Al6 cluster on defective freestanding 1L-MoS2, with 1 of every 16 top-face S atoms missing, lowest total energy among the structures sampled, no cluster-surface reaction by rev-vdW-DF2 (remark: the same calculation in r2SCAN+rVV10 missed its lab check) -> energy per metal atom referenced to the bulk phase of the metal 0.73 eV, binding energy per atom relative to free atoms (positive = bound) 2.62 eV
gas-phase ion-pair formation e⁻ + NbEtCl4 → NbEtCl3⁺ + Cl⁻ + e⁻ by PBE0-D3(BJ)//ωB97X-D3(BJ) (remark: not checked against measurements) -> thermochemical threshold at 0 K 6.87 eV
amorphous In-Zn oxide (In:Zn = 1:1), In atom (bonded to 6 O; 2.76 Å from the defect) at interstitial H (charge -1; as H on metal; nearest metals Zn at 1.7 Å, In at 1.8 Å, Zn at 2.5 Å, In at 2.8 Å and Zn at 3.3 Å) by HSE06 on r²SCAN geometries (remark: such values missed their lab check, which had only other elements; a learned potential made the glass; usually not the lowest form at this charge) -> C_Q(¹¹⁵In) 168 MHz
breakdown of Mo(C2H5)F2 already adsorbed on molybdenum (110) into MoF2* and C2H5* by RPBE//rev-vdW-DF2 (remark: this method puts whole depositions too far uphill) -> reaction energy E_rxn, non-interacting separate adsorbates -0.42 eV
TaPd2 (Immm) by DFT (PBEsol) (remark: not checked against measurements) -> resistivity–mean free path product for transport along a, constant-λ approximation 6.67 ×10⁻¹⁶ Ω m², product of bulk resistivity and electron mean free path for current along b, with constant mean free path 7.95 ×10⁻¹⁶ Ω m², ρλ along the c axis at constant λ 19.1 ×10⁻¹⁶ Ω m², (ρ₀λ)_avg, average over transport directions, constant mean free path 9.15 ×10⁻¹⁶ Ω m²
reaction MoBr4(g) + 4/3 Si3H8(g) → MoSi2(s) + 2 SiBr2(g) + 16/3 H2(g) by CCSD(T) with measured sublimation enthalpies and rev-vdW-DF2's formation energy of the solid -> heat of reaction at 298 K (ΔH) -2.52 eV
gaseous C6H5Cl, name: chlorobenzene by binary-encounter-Bethe (BEB) theory on Hartree-Fock orbitals with an ωB97M-V threshold (remark: not checked against measurements) -> E(σ_max) for electron-impact ionization 74 eV
quartz (silicon dioxide) (P3221), Tc(Si), charge +2, spin 1/2, about C2 symmetry, nucleus: Si with 4 O at 1.60 to 1.64 Å, 4.39 Å from the atom with the most spin, mean of 2 alike by PBEsol on HSE06 geometries (remark: the isotropic part lacks core polarization) -> isotropic HFCC of ²⁹Si -0.22 MHz, anisotropic ²⁹Si hyperfine constant b (A∥ = a + 2b) -0.17 MHz
a-SiCN:H (39 at.% H, Si36N22C28H54), reaction Si-CH3 + CH3OH → Si-OCH3 + CH4 of one molecule with one Si-CH3 bond, 3-bond average, typical sites by rev-vdW-DF2 on r²SCAN+rVV10 geometries (remark: the same calculation in r2SCAN+rVV10 missed its lab check on reaction energies; the glass is a bond-switching model) -> energy of reaction (referenced to the free gas and pristine glass, with the byproduct desorbed to the gas phase, negative when favorable) -1.27 eV
polar o-Hf0.5Zr0.5O2 with 12.5% of the cations replaced by Yb and 3.12% of the O sites left vacant as compensation, unstressed, one Hf14Zr14Yb4O62 special quasi-random structure, single-domain, long axis labelled 1, positive 3 along the polarization relative to the fluorite parent phase by HSE06 hybrid DFT (remark: not checked against measurements) -> elastic stiffness coefficient c44 (Voigt notation) 75 GPa, elastic stiffness coefficient c55 (Voigt notation) 58 GPa, elastic stiffness coefficient c66 (Voigt notation) 97 GPa
indium gallium zinc oxide (P2/m), Si(Ga)–Va(O) center, cation-ordered model, O sublattice site surrounded by 1 Ga + 3 In at 2.15 Å on average, spin moment 1 μB at charge +2 and 0 μB at charge +1, higher-energy local minimum at charge +1 by DD-r²SCAN (remark: one charge is never the lowest (negative U); the pair isn't bound at some charges) -> mass-weighted lattice relaxation ΔQ between the +2 and +1 charge states 3.73 amu^½ Å, maximum atomic displacement between charge states +2 and +1 0.20 Å
gold, Ti(Au) by RPBE -> local magnetic moment on the solute atom 0.0 μ_B, difference in total spin moment between the defective and perfect supercells, M(defect) − M(perfect) 0.0 μ_B